Calculated properties

Mo3NbN4 (I4/mmm) / DFT-HSE06 / average DOS within approximately ±0.2 eV of the Fermi level: 0.519 states/eV per atom
W4MoC4 (I4/m) / SCAN+rVV10 / average DOS within approximately ±0.2 eV of the Fermi level: 0.545 states/eV per atom
MgNi2Al (P63/mmc) / rev-vdW-DF2 / average DOS within approximately ±0.2 eV of the Fermi level: 0.569 states/eV per atom
WIr2Ni (P4/mmm) / DFT-HSE06 / average DOS within approximately ±0.2 eV of the Fermi level: 0.626 states/eV per atom / mean carrier speed at the Fermi energy: 3.681 10⁵ m/s / shear modulus (VRH average): 143.4 GPa / aggregate Young's modulus Y (VRH): 377.8 GPa / C11: 471.6 GPa / C12: 289.9 GPa